First-principles data

MgHg4S5 (R3m, #160)
functional: r²SCAN
lowest ω_opt(Γ) (< 0 if imaginary): 18.68 cm⁻¹

Hf2TiSe6 (C2/m, #12)
functional: rVV10
remark: doubtful
lowest ω_opt(Γ) (< 0 if imaginary): -59.36 cm⁻¹

YScO2 (R-3m, #166), under an applied pressure of 12 GPa
functional: r²SCAN
lowest ω_opt(Γ) (< 0 if imaginary): 140.8 cm⁻¹

Cu2Al3 (P-3m1, #164), in the unit cell of Ru2Al3
functional: GGA-PBEsol
lowest ω_opt(Γ) (< 0 if imaginary): 106.8 cm⁻¹

In3Al3Sb2As4 (P3m1, #156), -3% equibiaxial strain in (11-20)
functional: GGA-PBEsol
lowest ω_opt(Γ) (< 0 if imaginary): 26.68 cm⁻¹

Tl3TeI (C2/m, #12)
functional: r²SCAN+rVV10
lowest ω_opt(Γ) (< 0 if imaginary): 15.96 cm⁻¹

cubic HfO2 (Fm-3m)
functional: PET-OMat-S (machine-learned potential)
lowest ω_opt(Γ) (< 0 if imaginary): 235.1 cm⁻¹

TiMoNi2Zn2 (P-3m1, #164)
functional: GGA-PBEsol
lowest ω_opt(Γ) (< 0 if imaginary): 97.42 cm⁻¹
ρ_ph(300 K) in the ab plane: 31.11 uOhm cm
c-axis ρ_e-ph at room temperature: 22.06 uOhm cm
electron-phonon coupling parameter: 0.260
electron mean free path at room temperature: 6.549 nm